* adsorbed SiH3N(CH3)2 on the Ni-terminated δ-phase Ni2Si(100) slab (lattice parameters b < a < c) with a preadsorbed Si coverage of 13.4 nm⁻², 1.05 nm² cell: optB88-vdW//rev-vdW-DF2 (remark: the same calculation in rev-vdW-DF2 missed its lab check on clean surfaces; the surface itself rearranges) surface binding energy of the adsorbate, Eb (negative if bound) -0.96 eV
* I atom adsorbed on Ru(0001) at a Cl precoverage of 5.9 nm⁻², 1.02 nm² cell: rev-vdW-DF2 (remark: this method missed its lab check on clean surfaces) surface binding energy of the adsorbate, Eb (negative if bound) -3.06 eV, adsorption energy relative to that on the clean surface (positive = destabilized) 0.64 eV
* CH3N(CH3)CH2C(CH3)O(ads) on NiAl(100) with Al termination: RPBE//rev-vdW-DF2 (remark: the same calculation in rev-vdW-DF2 missed its lab check) surface binding energy of the adsorbate, Eb (negative if bound) -1.82 eV, formation energy referenced to gas-phase CH4, H2O, NH3 and H2 4.55 eV
* O2 adsorbed on the Rh(100) surface: r2SCAN+rVV10//rev-vdW-DF2 (remark: the same calculation in rev-vdW-DF2 missed its lab check) surface binding energy of the adsorbate, Eb (negative if bound) -1.91 eV, E_form using H2O gas and H2 gas as references 3.06 eV
* CH3CH(CH3)OH* on Ir(111) at an acac precoverage of 3.1 nm⁻², 1.61 nm² cell, acac: acetylacetonate: rev-vdW-DF2 (remark: this method missed its lab check on clean surfaces; the layer has a lower arrangement that the search missed; the search may have missed a lower arrangement of the layer) surface binding energy of the adsorbate, Eb (negative if bound) -0.53 eV
* NH2 on GaN(10-10) with full OH coverage of the top Ga atoms and full H coverage of the top N atoms (one per atom), coverage 1.01 per nm², intact: rev-vdW-DF2//r2SCAN+rVV10 (remark: not checked against measurements) adsorption energy, negative when adsorption is favourable -0.42 eV
* AsH3 on clean monoclinic HfO2(001), coverage 0.95 per nm², intact: HSE06-D3//r2SCAN+rVV10 (remark: not checked against measurements; the surface is metastable, as it has a lower form) adsorption energy, negative when adsorption is favourable -0.92 eV
* acetic acid adsorbed on fluorinated bixbyite Y2O3(111), with 9.3 F per nm², coverage 0.52 per nm², intact: r2SCAN+rVV10 (remark: not checked against measurements; one of several forms of this termination; at best metastable, as a reacted form is lower in r2SCAN+rVV10) adsorption energy, negative when adsorption is favourable -1.21 eV
* CH3* on Si-terminated tetragonal MoSi2(112) with Br* preadsorbed at 6.5 nm⁻², 1.24 nm² cell: optB88-vdW//rev-vdW-DF2 (remark: the same calculation in rev-vdW-DF2 missed its lab check on clean surfaces; the surface itself rearranges; the layer rearranges into a higher form than its reference, and a lower one may exist; the layer has a lower arrangement that the search missed) surface binding energy of the adsorbate, Eb (negative if bound) -2.64 eV, adsorption energy relative to that on the clean surface (positive = destabilized) 0.18 eV
* Si3H8 adsorbed on Si-terminated Mo3Si(110) precovered with 3.7 N(CH3)2 per nm², 1.35 nm² cell: r2SCAN+rVV10//rev-vdW-DF2 (remark: the same calculation in rev-vdW-DF2 missed its lab check on clean surfaces; the layer rearranges into a higher form than its reference, and a lower one may exist; an adsorbate has partly split; the search may have missed a lower arrangement of the layer) surface binding energy of the adsorbate, Eb (negative if bound) -1.76 eV
* AlHI2 adsorbed on the Al/Cu-terminated (001) surface of η2-CuAl, indexed with b < c < a: r2SCAN+rVV10//rev-vdW-DF2 (remark: the same calculation in rev-vdW-DF2 missed its lab check) surface binding energy of the adsorbate, Eb (negative if bound) -2.46 eV, formation energy, ΔE_form, using solid Al, HI gas and H2 gas as references -3.91 eV
* CH3 adsorbed on Al/Co-terminated CoAl(110) precovered with 7.7 CH3 per nm², 0.91 nm² cell: r2SCAN+rVV10//rev-vdW-DF2 (remark: the same calculation in rev-vdW-DF2 missed its lab check on clean surfaces; the energy of spin polarization is rev-vdW-DF2's; the program warned about an electronic state; the slab's lower magnetic state isn't used) surface binding energy of the adsorbate, Eb (negative if bound) -1.17 eV, adsorption energy relative to that on the clean surface (positive = destabilized) 1.15 eV
* SiH3Cl* on TaSi2(10-12) (Si-terminated) with 6.5 I per nm² pre-adsorbed, 1.53 nm² cell: RPBE//rev-vdW-DF2 (remark: the same calculation in rev-vdW-DF2 missed its lab check on clean surfaces; the surface itself rearranges; an adsorbed state may be short-lived) surface binding energy of the adsorbate, Eb (negative if bound) 0.11 eV
* CH3 adsorbed on Mo(110) precovered with 3.6 PF3 per nm², 1.12 nm² cell: optB88-vdW//rev-vdW-DF2 (remark: the same calculation in rev-vdW-DF2 missed its lab check on clean surfaces) surface binding energy of the adsorbate, Eb (negative if bound) -2.69 eV, adsorption energy relative to that on the clean surface (positive = destabilized) -0.11 eV
* Ti(NMe2)4 adsorbed on fluorinated bixbyite In2O3(111), with 3.4 bridging F per nm², coverage 0.56 per nm², intact: rev-vdW-DF2//r2SCAN+rVV10 (remark: not checked against measurements; a bond of the surface opens) adsorption energy, negative when adsorption is favourable -2.05 eV
* ZnEt2 adsorbed on amorphous Ta2O5 with 4.7 OH per nm², coverage 0.79 per nm², intact: rev-vdW-DF2//r2SCAN+rVV10 (remark: not checked against measurements; one small patch, and a learned potential made the glass; the surface is metastable, as it has a lower form) adsorption energy, negative when adsorption is favourable -0.69 eV